TaRu$_{3}$Al$_{2}$ [Cmmm, #65]; HSE06 (remark: without LO-TO splitting); highest Γ-point phonon frequency: 358 cm-1
Mg$_{2}$LaBiO$_{6}$ [R$\bar{3}$, #148]; PBEsol; lowest optical-branch frequency at the BZ center (negative for an imaginary mode): 92.04 cm-1; average electronic part of the relative permittivity: 4.596; long-wavelength refractive index n$_{∞}$ averaged over polarisation directions: 2.144; double refraction (n$_{e}$ − n$_{o}$): 0.118
Al4SnSb [P4/mmm]; HSE06; K$_{0}$: 58 GPa
CuLu3Sb2Te2 [P-4m2]; PET-OMAD-S (machine-learned potential); lowest optical-branch frequency at the BZ center (negative for an imaginary mode): -37.63 cm-1
Bi2S2Te [C2/m]; N12 (remark: doubtful: it includes the strain energy of another functional's geometry); E$_{f}$: -0.2 eV atom⁻¹
InGaSe$_{3}$ [P6$_{3}$/mmc, #194]; vdW-DF3-opt2; lowest optical-branch frequency at the BZ center (negative for an imaginary mode): -122.5 cm-1
BaIrGe [P4/nmm], +3% biaxial strain in the (001) plane; LDA; electronic density of states near the Fermi level (within about 0.2 eV): 0.629 states/eV per atom
B$_{6}$NP$_{5}$ [P3m1, #156]; r²SCAN; average volume per atom: 11 Å³ per atom
Sn$_{5}$Se$_{3}$Te$_{2}$ [Immm, #71]; WC; lowest optical-branch frequency at the BZ center (negative for an imaginary mode): -40.48 cm-1
La$_{4}$SnSe$_{3}$ [I4/mmm, #139], [100] axis strained by +1.6%, remaining dimensions unchanged; LDA; calculated electronic band gap: 0.0 eV
CdHg2SeTe2 [I-4m2]; PBEsol; elastic stiffness coefficient c$_{44}$: 18.84 GPa; ν$_{H}$: 0.361; v$_{L}$ (polycrystal): 2.944 km/s; transverse wave speed c$_{T}$ in a polycrystalline solid: 1.372 km/s; θ$_{D}$ from elastic constants: 144.0 K
Cu$_{5}$Sb [C2/m, #12]; PET-MAD-S 1.6 (machine-learned potential); K$_{0}$: 113 GPa
FeCo2Pt [P4/mmm]; RPA@PBEsol (remark: doubtful: it includes the strain energy of another functional's geometry); E$_{f}$: -0.2 eV atom⁻¹
Ti$_{3}$Ir$_{2}$NiZn$_{3}$ [P$\bar{6}$2m, #189]; optPBE-vdW; E$_{f}$: -0.5 eV atom⁻¹
Hg$_{2}$GeSiAs$_{4}$ [I$\bar{4}$, #82], uniaxial strain ∥ [001]: +2%; PBEsol; average volume per atom: 25 Å³ per atom
NaAlS$_{2}$ [I$\bar{4}$2d, #122]; PBEsol; E$_{f}$: -1.2 eV atom⁻¹